Calculated properties

1. perovskite BaZrO3 with 2 N for O and 1 O vacancy in 8 formula units, lowest arrangement found, stress-free, space group Pm: DFT-PBEsol (remark: not checked against measurements; its symmetry isn't settled; a negative frequency is imaginary) lowest optical phonon frequency ω(Γ) for the 39-atom cell with no LO-TO correction -23 1/cm, maximum zone-center optical frequency ω_max for the 39-atom cell excluding LO-TO splitting 928 1/cm